First-principles data

bulk cubic P-43m HfO2 was studied in PBEsol on r2SCAN+rVV10 geometries (remark: not checked against measurements), where its energy relative to the bulk monoclinic (P21/c) phase equals 155.8 meV per cation.